Computed values

Crystal & Symmetry & Functional & Result \\
\hline
thionyl chloride & P-1 & rev-vdW-DF2 & density 2.06 g/cm³ \\
Zr7Rh3 & P6_3mc & DFT-r2SCAN & computed band gap 0.00 eV \\
MgBeO2 & P3_121 & DD-r2SCANH & excess of the least direct gap over the band gap by DD-r2SCANH 0.00 eV \\
NbFe3B2 & P6/mmm & DFT-PBE & volume 10.1 Å³ per atom \\
Cu3S2 & P-4m2 & DFT-r2SCAN & magnetic moment 0.00 μB per atom \\
MgGa3 & Pm-3m & DFT-PBE & bulk modulus 50 GPa \\
Cs2CeAt6 & C2/m & DFT-HSE06 & computed least direct gap 1.51 eV \\
GdMo2SiC & Cmcm & DFT-r2SCAN & largest atomic moment 7.00 μB; magnetisation 0.00 T; size of the spin polarisation at Fermi level 0.0 %; lead of parallel spins over the best other order -5 meV per magnetic atom \\
CuAlSnS4 & P222 & HSEsol & formation energy -0.72 eV per atom \\
FeS2O7 & C2 & DFT-HSE06 & band gap by HSE06 4.21 eV \\
Hg2ReO4(OH) & P-1 & DFT-r2SCAN & magnetic moment 0.00 μB per atom \\
MgSn2F6 & Pmn2_1 & DFT-r2SCAN & volume 15.4 Å³ per atom \\
NaAuTe2 & P4/mbm & HSEsol & computed band gap 0.85 eV \\
Co3Pt4In & P4/mmm & DFT-r2SCAN & magnetic moment 0.90 μB per atom \\
NbRhSb & F-43m & DFT-r2SCAN & formation energy -0.44 eV per atom \\
TlNiCl3 & Pm-3m & r2SCAN+rVV10 & largest atomic moment 1.51 μB; magnetisation 0.00 T; lead of parallel spins over the best other order -234 meV per magnetic atom \\